Calculated properties

Q: What does TASK give for an O vacancy near the interface of a SiO2 layer on the polar faces of GaN (1.4 Å into the amorphous SiO2 from interface 2, the N face, (000-1), of GaN against SiO2) (remark: one site in one model; a metastable level in HSE06; the same calculation in HSE06 missed its lab check)?
A: The energy of the +1/0 transition level relative to the valence-band edge of GaN is 0.87 eV.